First-principles data

Q: What does HSE06 give for C7H5NO3S (P21/c)?
A: The calculated least direct gap is 4.67 eV and the calculated band gap with spin-orbit coupling is 4.61 eV.

Q: What does r²SCAN give for monoclinic W₂Mo₉ (C2/m)?
A: The states at Fermi level with spin-orbit coupling is 0.51 per eV per atom.

Q: What does r²SCAN give for hexagonal Y₂ZrZn₆ (P6/mmm)?
A: The resistivity times mean free path along worst axis is 24.1 ×10⁻¹⁶ Ω m² and the spin polarisation of current is -7 %.

Task: estimate the r²SCAN result for tetragonal LaIrAsF (P4/nmm).
Answer: absorption of a small sphere in water (400 to 700 nm) 11 μm²/μm³ and absorption of a small sphere in water (700 to 1350 nm) 3.7 μm²/μm³

Q: What does r²SCAN give for tetragonal Pt₂NiIn (P4/mmm)?
A: The volume is 15.2 Å³ per atom.

Q: What does r²SCAN give for tetragonal Sr₂NiIr₃Ge₄ (P-4m2)?
A: The quadrupole coupling size (Ni) is 9.20 MHz and the highest NQR line (Ni) is 4.60 MHz.

Task: estimate the r2SCAN+rVV10 result for rhombohedral C₁₂H₂₅Cl₃CuN₄ (R3).
Answer: magnetisation 0.031 T

Q: What does r2SCAN+U give for monoclinic ZnNi₂O₃(O₂) (C2/m)?
A: The states at the Fermi level is 0.14 per eV per atom.